Calculations on an O atom (neighbours Zn at 2.00 Å (which has 4 O), In at 2.04 Å (5 O), Ga at 2.04 Å (5 O), In at 2.33 Å (5 O); 2.92 Å from the defect) at an O vacancy (charge 0; the missing O was bonded to 2 In and 2 Zn; nearest metals Zn at 1.7 Å, In at 1.9 Å, In at 2.1 Å, Zn at 2.6 Å and Zn at 3.2 Å) in amorphous InGaZnO4 (cooled at 270 K/ps) with LAK with a full core hole on r2SCAN geometries (remark: such values missed their lab check; a learned potential made the glass) yield an O K-edge XAS onset shift vs. the same atom in the defect-free structure of -0.88 eV and an O K-edge NEXAFS centroid shift referenced to the same atom without the defect of 0.03 eV.